Calculated properties

GGA-PBEsol predicts that the band of the wag of NH2 bonded to two Hf (mixed with the twist of NH2 bonded to two Hf; one mode per cell) at the reacting site before the step N-H* + SiMe3(NMe2) → N-SiMe3* + HNMe2 on amine-functionalized monoclinic HfO₂(001) (3.8 bridging NH₂ per nm², 3.8 bridging OH per nm²) (1.1 nm² per periodic cell) (remark: not checked against measurements; rough, from few k-points) has an infrared intensity (per cell, summed over both in-plane directions) of 310 km/mol.
HISS predicts that interstitially incorporated H close to where an amorphous SiO₂ film meets a single layer of MoS₂ (depth of 7.7 Å in amorphous SiO₂ from interface 2, 1 O neighbor(s) in charge state +1, 1 Si neighbor(s) in charge state -1) (remark: one site in one model; the same calculation in HSE06 missed its lab check) has an effective correlation energy U (charge 0) of -1.26 eV.